DFT results

At the HSE06 ΔSCF on r2SCAN geometries level, Sb on Ga's site in zinc-blende GaAs [F-43m] (charge +2, atom: As with 3 Ga at 2.50 Å and 1 Sb at 2.62 Å, 2.6 Å from the defect) (remark: such values missed their lab check; one k-point can split like atoms by about 0.3 eV) shows an As 3d BE shift vs. pristine crystal of 1.05 eV.